Calculated properties

crystal  symmetry  case  functional  remark  result
free-standing α-Al2O3(10-10) thin film (corundum, R-3c, 12 cation layers)  -  indexed on a 4.8 × 4.8 × 13.0 Å cell, with 2 × (O added as a peroxide) on each face per 62 Å² cell  PBEsol on r2SCAN+rVV10 geometries  not checked against measurements  surface energy per unit area (mean of both faces, relative to the crystal and free O2 at 0 K) 2.11 J m-2; E − E(bulk R-3c corundum + free O2) at 0 K 338.5 meV per cation; ΔE_rxn for bare film + O2 → surface peroxide, per O added (negative if exothermic) -0.348 eV; absolute vacuum-level difference between the two surfaces 0.00 eV
substrate-free ZrO2 film 6 cation layers thick, cut parallel to the (010) plane of the monoclinic P21/c crystal  -  at +1.5% biaxial strain, bare  one-shot HSE06 on r2SCAN+rVV10 orbitals and geometries  not checked against measurements  surface energy per unit area (mean of both faces, relative to the equally strained crystal) 1.40 J m-2; energy above the unstrained bulk P21/c phase 407.8 meV per cation; energy of the bulk counterpart under the same strain above the strain-free bulk P21/c phase 6.3 meV per cation
slab model of the orthorhombic Pca21 Hf0.5Zr0.5O2 (011) surface (free-standing, 6 cation layers)  -  polar axis c, Hf and Zr in alternate planes, with 1 × (F⁻ added on the positive face and O replaced by F on the negative face) per 37 Å² cell  one-shot HSE06 on r2SCAN+rVV10 orbitals and geometries  not checked against measurements  surface energy per unit area (mean of both faces, relative to the crystal and free HF and H2O at 0 K) 0.87 J m-2; relative energy ΔE with the bulk m-phase (P21/c) and isolated HF and H2O at 0 K as reference states 406.3 meV per cation; parent-crystal ΔE vs. bulk monoclinic (P21/c) 66.1 meV per cation; E(modified film + released H2O) − E(bare film + consumed HF), per pair of charges added to the faces -4.011 eV; ionisation energy change ΔIE from the bare film (bulk band-edge reference, two-face average) 0.70 eV
free-standing TiO2(101) thin film (rutile, P42/mnm, 6 cation layers)  -  at +2% biaxial strain, bare  one-shot HSE06 on r2SCAN+rVV10 orbitals and geometries  not checked against measurements  surface energy per unit area (mean of both faces, relative to the equally strained crystal) 1.03 J m-2
freestanding (11-20)-oriented film of wurtzite GaN (P63mc, 10 cation layers thick)  -  at -2% biaxial strain, bare  LDA on r2SCAN+rVV10 geometries  not checked against measurements  surface energy per unit area (mean of both faces, relative to the equally strained crystal) 2.16 J m-2; energy relative to the bulk wurtzite (P63mc) phase without strain 373.3 meV per cation; energy of the equally strained crystal that it was cut from relative to the bulk wurtzite (P63mc) phase without strain 3.3 meV per cation; absolute vacuum-level difference between the two surfaces 0.00 eV
slab model of the orthorhombic Pca21 HfO2 (010) surface (free-standing, 6 cation layers)  -  polar axis c, with 2 H2O taken up on each face per 26 Å² cell  LDA on r2SCAN+rVV10 geometries  the same calculation in r2SCAN+rVV10 missed its lab check  surface energy per unit area (mean of both faces, relative to the crystal and free H2O at 0 K) -0.50 J m-2; ΔE per adsorbed H2O with respect to the clean film (negative when adsorption is favored) -2.158 eV
dinickel silicide (111)  Pnma, #62  outer planes as cut: Si/Ni/Ni/Ni at depths of 0.0/0.6/0.7/0.9 Å, axes: 5.0 × 3.7 × 7.0 Å  RPBE//rev-vdW-DF2  not checked against measurements  surface energy per unit area (at mid-range chemical potentials) 2.07 J m-2
aluminum  Fm-3m, #225  (11 -1 1) free surface, unreconstructed, vicinal to (100)  PBEsol  not checked against measurements  surface energy per unit area 1.14 J m-2